compound, space group, functional, bulk modulus B_0 [GPa], experiment
VNb2Ag2O7F3, P21, DFT-r2SCAN, 49, -
Mo23WIn6Rb2Se10S14, Pm, r2SCAN+rVV10, 45, -
Rh2HoP2, P-3m1, DFT-r2SCAN, 154, -
Na2Sr4O10, C2/m, DFT-r2SCAN, 73, -
Sn7Al5Ti18N9, Amm2, DFT-r2SCAN, 144, -
YWO4, P-1, DFT-r2SCAN, 102, -
Y8AlSi2O20As, P1, DFT-r2SCAN, 92, -
Be5Ge2Si3N10, P21, DFT-r2SCAN, 230, -
NbNaTe2, P-6m2, r2SCAN+rVV10, 52, -
CuGeO3, P21/m, r2SCAN+U+rVV10, 79, CuGeO3 (Pmma): bulk modulus = 40 GPa
L12 Rh3Th, -, DFT-r2SCAN, 184, -
Ta3Ru8Al5, Pm-3m, DFT-r2SCAN, 249, -
InPdMg, F-43m, DFT-PBEsol, 79, -
Al2RhLi, Cmcm, DFT-r2SCAN, 119, -
Rh6Ru25Ti17Ge16, I-43m, DFT-r2SCAN, 237, -
La2Fe14B, P42/mnm, DFT-r2SCAN, 130, -
Ni3GeSe2, P63/mmc, DFT-r2SCAN, 48, -
Pd15CsBS2, P1, DFT-r2SCAN, 70, -
Sb9Te4, R-3m, r2SCAN+D4, 37, -
MgPbAg2S4, I-4, DFT-r2SCAN, 54, -
Ni4Co, I4/m, DFT-r2SCAN, 219, -
K2Mg2(SO4)3, P213, DFT-r2SCAN, 59, -
Ge5O8, P21/c, DFT-r2SCAN, 56, -
SnGe7, P-43m, DFT-r2SCAN, 65, -
Cd4MgO5, C2/m, DFT-r2SCAN, 148, -
Ni2LaGe2, I4/mmm, DFT-r2SCAN, 113, -
GaInN2, C222, DFT-r2SCAN, 165, -
Nb3Al4O14, P-1, DFT-r2SCAN, 188, -
HfPb2O4, P42/mbc, DFT-r2SCAN, 55, -
zinc blende RuC, -, r2SCAN+rVV10, 281, -
SnNi3Ge2, Immm, DFT-r2SCAN, 145, -
Fe7ZnSi4O16, Cm, r2SCAN+U, 139, -